ZrN (100) (Fm-3m) on a Mo2N (001) (I41/amd) substrate by r2SCAN+rVV10 => interface separation energy 2.33 J/m², shortest distance across the interface 2.32 angstrom, contact potential difference -1.62 eV
Im-3m Ta(100) on P42/nmc HfO2(001) by r2SCAN+rVV10 with HSE06 band edges (remark: this method failed a lab check: a barrier's change between two metals on one substrate) => electron barrier height 1.78 eV, hole barrier height 4.53 eV
ScRh3 (110) (Pm-3m) on an InGaP2 (100) (P-4m2) [zincblende (110)] substrate by r2SCAN+rVV10 => shortest distance across the interface 2.16 angstrom, potential step due to the interface dipole -0.68 eV
interface of SiGe (Ge fraction 0.96875) with AlAsP (P fraction 0.4375), strained to GaAs (110) by HSE06+SOC => valence band offset (first layer relative to the second layer) 1.388 eV, calculated E_g(first layer) 0.720 eV, calculated E_g(second layer) 1.989 eV
NbO2 (100) (I41/a) on top of RbSmO2 (0001) (R-3m) by r2SCAN+rVV10 with HSE06 band edges (remark: 4f levels left out) => valence band offset (film relative to the substrate) -0.38 eV, conduction band offset (film relative to the substrate) -3.75 eV
a-Lu2O3 on top of InP by r2SCAN with hybrid band edges (remark: a learned potential made the glass; this method failed its lab check) => conduction band offset (insulator relative to the semiconductor) 2.25 eV, valence band offset (semiconductor relative to the insulator) 1.915 eV
HfS2 (0001) (P-3m1) on a V2O5 (001) (P21/m) substrate by r2SCAN+rVV10 => interface separation energy 0.20 J/m², shortest distance across the interface 3.12 angstrom, potential step due to the interface dipole -0.74 eV
Pnma LaAsTe(101) on P-421m BaTe3(100) by r2SCAN+rVV10 with HSE06 band edges => valence band offset (film relative to the substrate) 0.45 eV, conduction band offset (film relative to the substrate) -0.47 eV
Na(110) on MoB(110) (α-MoB structure) by r2SCAN+rVV10 => work of interfacial separation per unit area 1.43 J/m², adhesion work (no more than twice the surface energy of the metal) 0.53 J/m², wetting angle θ 0 degrees, interfacial spacing d 2.19 angstrom
amorphous SiO2/largely crystalline HfO2 with a layer of La-Tm oxide containing 50% La and 50% Tm by r2SCAN with HSE06's opening (remark: a learned potential made the glass; 4f levels left out) => calculated slab bandgap 5.004 eV
Hf3Rh5 on 6H-SiC(0001) by r2SCAN => interface energy 1.56 J/m²
interface between crystalline Zr3MoN4 and a-Al2O3, with 4.5 O/nm² at the interface by r2SCAN (remark: a learned potential made the glass) => workfunction of the detached gate metal 5.032 eV